formula & space group & method & result \\
\hline
KLaHfTiO6 & F-43m & WC & computed lowest direct bandgap 2.324 eV \\
rhombohedral ordered Sc$_{0.6}$In$_{0.4}$N & R-3m, #166 & PET-OMat-S+D3(BJ) (machine-learned potential) & wavenumber of the lowest-lying optical phonon at the Brillouin zone centre (negative if imaginary) 84.95 cm^-1 \\